Calculated properties

| crystal | symmetry | system | functional | remark | top optical phonon [cm-1] |
|---|---|---|---|---|---|
| La2RuGe (lanthanum ruthenium germanide) | Amm2, orthorhombic | - | PBEsol | without LO-TO splitting | 184 |
| VRuPtPd | Pmmm | on the lattice of TaRuPtPd | HSE06 | without LO-TO splitting | 204 |
| Rb3Ag2AuCl6 (rubidium silver gold chloride) | C2/m, monoclinic | on the lattice of K3Ag2AuCl6 | r²SCAN | without LO-TO splitting | 355 |
| ZrScRh10 | C2/m | -2.25% uniaxial strain along [100], other dimensions held | r²SCAN | without LO-TO splitting | 262 |
| MgAs2O6 | C2/m | - | MACE-MPA-0 (machine-learned potential) | without LO-TO splitting | 913 |
| ordered Mg0.5Zn0.5S | Pna2_1, orthorhombic | -0.5% biaxial strain in the (001) plane | r²SCAN | without LO-TO splitting | 366 |
| CsLiSO4 | F-43m, cubic | on the lattice of CsLiSeO4 | PBEsol | without LO-TO splitting | 1056 |
| Cu2Ta3 | P-3m1 | - | EAM (force field) | without LO-TO splitting | 235 |
| InGa5NPBi4 | Pmm2 | - | r²SCAN | without LO-TO splitting | 571 |
| LuInAl2O6 (lutetium indium aluminum oxide) | P-3m1, trigonal | - | SevenNet-l3i5 (machine-learned potential) | without LO-TO splitting | 746 |
| NaAgLiSb (sodium silver lithium antimonide) | P6_3mc, hexagonal | - | PET-OMat-S (machine-learned potential) | without LO-TO splitting | 314 |
| K2NaInI4 (potassium sodium indium iodide) | P2/m, monoclinic | - | PET-OMAD-S (machine-learned potential) | without LO-TO splitting | 130 |
| Zr3S2Se4 | P-3m1, trigonal | -1% biaxial strain in the (0001) plane | GFN1-xTB (tight binding) | doubtful: it relaxed to a cell whose proportions differ from the given one's by over 8%; without LO-TO splitting | 277 |
| Ba2CdIn intermetallic | Fm-3m, cubic | on the lattice of Ba2ZnIn | PET-OMAD-S (machine-learned potential) | without LO-TO splitting | 97 |
| W4GaGeC2 | P-6m2, hexagonal | - | PET-OMat-S (machine-learned potential) | without LO-TO splitting | 585 |
| PbZnSSe | P63mc | - | PBEsol | without LO-TO splitting | 304 |